Simulation summary

When a Ra antisite on the Sr site in Ra₂SrSe₃ (No. 164) (in the growth regime where the defect forms most readily) is calculated with r2SCAN+rVV10 with HSE06 band edges, the defect formation energy ΔHD,q (q = +2, EF = EV) is 0.89 eV and the defect formation energy ΔHD,q (q = 0, EF = EV) is 0.04 eV.